compound & space group & theory & remark & formation energy [eV per atom] \\
\hline
Ge$_{3}$C & P3m1 & DFT (r2SCAN) & doubtful: it includes the strain energy of another functional's geometry & 0.58 \\
TaNb3C2N2 & I4/mmm & DFT (PBEsol) & - & -0.90 \\